Q: What does r2SCAN+rVV10 give for the reaction Ti-O + H2 → Ti-H + H-O of one molecule with one Ti-O bond in amorphous TiO$_{2}$ network (at a typical 1.92 Å bond making Ti–O–Ti angles of 102° and 160°, target Ti bonded to 6 O, leaving O to 3 Ti) (remark: a learned potential made the glass; reducing the cations instead may be far more favourable; the attacked bond doesn't fully break)?
A: The zero-point vibrational energy (ZPVE) correction to the saddle-point energy relative to the free molecule and the gas-free glass is 0.16 eV.

Task: estimate the r2SCAN+rVV10 result for the reaction Si-O + NH3 → Si-NH2 + H-O of one molecule with one Si-O bond in amorphous Al$_{2}$SiO$_{5}$ network (one reaction site chosen for a low transition state: 1.57 Å bond, attacked Si 4-fold coordinated by O, leaving O linked to 1 Si and 1 Al at 147° from the bond) (remark: a learned potential made the glass; other bonds change too; the attacked bond doesn't fully break).
Answer: zero-point vibrational energy (ZPVE) correction to the saddle-point energy relative to the free molecule and the gas-free glass 0.07 eV and zero-point energy correction to the reaction energy (relative to the free gas and the empty glass) 0.12 eV

Task: estimate the r2SCAN+rVV10 result for the reaction Si-O + H2O → Si-OH + H-O of one molecule with one Si-O bond in amorphous Si$_{30}$B$_{8}$O$_{72}$ (borosilicate glass, 4 B : 15 Si) (at a typical Si–O–Si linkage of 136°, breaking bond 1.62 Å, target Si bonded to 4 O, leaving O to 2 Si) (remark: the glass is a bond-switching model; the highest of 2 saddles; rough, as the saddle's unstable mode wasn't resolved).
Answer: zero-point vibrational energy (ZPVE) correction to the saddle-point energy relative to the free molecule and the gas-free glass 0.08 eV

Q: What does r2SCAN+rVV10 give for the reaction Si-O + HCl → Si-Cl + H-O of one molecule with one Si-O bond in amorphous Si$_{2}$N$_{2}$O network (attack on Si bonded to 1 O and 3 N, cleaving one typical 1.64 Å bond to O that bridges 2 Si at 126°) (remark: a learned potential made the glass; rough, as the saddle's unstable mode wasn't resolved)?
A: The zero-point vibrational energy (ZPVE) correction to the saddle-point energy relative to the free molecule and the gas-free glass is 0.13 eV.

Q: What does r2SCAN+rVV10 give for the reaction Si-O + HF → Si-F + H-O of one molecule with one Si-O bond in amorphous SiO$_{2}$ with one OH group per six Si atoms (Si$_{36}$O$_{75}$H$_{6}$ model) (at a typical Si–O–Si linkage of 131°, breaking bond 1.62 Å, target Si bonded to 4 O, leaving O to 2 Si) (remark: the glass is a bond-switching model; the attacked bond doesn't fully break)?
A: The zero-point vibrational energy (ZPVE) correction to the saddle-point energy relative to the free molecule and the gas-free glass is 0.01 eV and the zero-point energy correction to the reaction energy (relative to the free gas and the empty glass) is 0.09 eV.

Q: What does r2SCAN+rVV10 give for the reaction Si-O + HF → Si-F + H-O of one molecule with one Si-O bond in amorphous SiO2 of ordinary density, built by bond switching (at one 1.62 Å bond picked for a low transition state, with the attacked Si bonded to 4 O, and the leaving O to 2 Si at an angle of 122° to the bond) (remark: the glass is a bond-switching model; the attacked bond doesn't fully break)?
A: The zero-point vibrational energy (ZPVE) correction to the saddle-point energy relative to the free molecule and the gas-free glass is -0.02 eV and the zero-point energy correction to the reaction energy (relative to the free gas and the empty glass) is 0.12 eV.

Task: estimate the r2SCAN+rVV10 result for the reaction Si-C + NH3 → Si-NH2 + H-C of one molecule with one Si-C bond in amorphous silicon oxycarbide with 9% C and no H (modelled as Si42C10O64) (at one 1.89 Å bond picked as typical, with the attacked Si bonded to 2 O and 2 C, and the leaving C to 4 Si at angles of 84°, 103° and 112° to the bond) (remark: the glass is a bond-switching model).
Answer: zero-point vibrational energy (ZPVE) correction to the saddle-point energy relative to the free molecule and the gas-free glass 0.01 eV

Q: What does r2SCAN+rVV10 give for the reaction B-O + H2 → B-H + H-O of one molecule with one B-O bond in borophosphosilicate glass with three B and two P to 14 Si (modelled as Si28B6P4O75) (at one 1.35 Å bond picked as typical, with the attacked B bonded to 3 O, and the leaving O to 1 B and 1 Si at an angle of 149° to the bond) (remark: the glass is a bond-switching model; the attacked bond doesn't fully break)?
A: The zero-point vibrational energy (ZPVE) correction to the saddle-point energy relative to the free molecule and the gas-free glass is 0.14 eV and the zero-point energy correction to the reaction energy (relative to the free gas and the empty glass) is 0.27 eV.

Q: What does r2SCAN+rVV10 give for the reaction Si-Si + H2O → Si-OH + H-Si of one molecule with one Si-Si bond in amorphous SiOₓ with x = 1.5 (modelled as Si44O66) (at one 2.31 Å bond picked as typical, with the attacked Si bonded to 1 O and 3 Si, and the leaving Si to 3 O and 1 Si at angles of 105°, 111° and 116° to the bond) (remark: the glass is a bond-switching model; other bonds change too)?
A: The zero-point vibrational energy (ZPVE) correction to the saddle-point energy relative to the free molecule and the gas-free glass is -0.05 eV.

Q: What does r2SCAN+rVV10 give for the reaction Al-O + NH3 → Al-NH2 + H-O of one molecule with one Al-O bond in amorphous HfAl$_{2}$O$_{5}$ network (at a typical 1.85 Å bond making Al–O–Al angles of 100° and 131°, target Al bonded to 5 O, leaving O to 3 Al) (remark: a learned potential made the glass; other bonds change too; rough, as the saddle's unstable mode wasn't resolved)?
A: The zero-point vibrational energy (ZPVE) correction to the saddle-point energy relative to the free molecule and the gas-free glass is 0.12 eV.

Task: estimate the r2SCAN+rVV10 result for the reaction Si-H + H2 → Si-H + H2 of one molecule with one Si-H bond in hydrogenated amorphous silicon-carbon alloy (a-SiC:H) with 42 at.% H (model composition Si$_{40}$C$_{44}$H$_{60}$) (one representative bond, length 1.5 Å, reacting Si center with 1 H and 3 C neighbors, departing H with 1 Si) (remark: the glass is a bond-switching model; other bonds change too).
Answer: zero-point vibrational energy (ZPVE) correction to the saddle-point energy relative to the free molecule and the gas-free glass 0.08 eV

Q: What does r2SCAN+rVV10 give for the reaction Al-O + H2 → Al-H + H-O of one molecule with one Al-O bond in amorphous Al$_{2}$O$_{3}$ network (at a typical 1.78 Å bond making Al–O–Al angles of 129° and 136°, target Al bonded to 5 O, leaving O to 3 Al) (remark: a learned potential made the glass; other bonds change too; rough, as the saddle's unstable mode wasn't resolved; the attacked bond doesn't fully break; a higher saddle may lie on the way)?
A: The zero-point vibrational energy (ZPVE) correction to the saddle-point energy relative to the free molecule and the gas-free glass is 0.24 eV.